Calculated properties

PBE run on LiInO2 [I41/amd], (001) surface, 4.8 Å film finished: surface energy = 0.7 J/m²
PET-OMat-S (machine-learned potential) run on FeNiB2 [Amm2], (010) surface, 4.4 Å film finished: surface energy = 2.8 J/m²
PBEsol run on rhombohedral ordered Ga₀.₆Al₀.₄P (112̄0) [R3m, no. 160], 7.7 Å thick layer finished: surface energy = 0.9 J/m²
PET-OMat-S (machine-learned potential) run on ZrTa2C3 [Immm], (001) surface, 9.6 Å film finished: surface energy = 3.4 J/m²
WC run on rhombohedral CdCrSe₂ (112̄0) [R3m, no. 160], 6.2 Å thick layer (remark: doubtful: it includes the strain energy of another functional's geometry) finished: surface energy = 0.4 J/m²
PBE run on rocksalt PbTe (110) [Fm3̄m, no. 225], 13.9 Å thick layer finished: surface energy = 0.2 J/m²
EAM (force field) run on Fe3Ni2 [C2/m], (110) surface, 7.5 Å film finished: surface energy = 1.8 J/m²
WC run on orthorhombic Si₂CGe (100) [Pmn2₁, no. 31], 8.6 Å thick layer (remark: doubtful: it includes the strain energy of another functional's geometry) finished: surface energy = 1.2 J/m²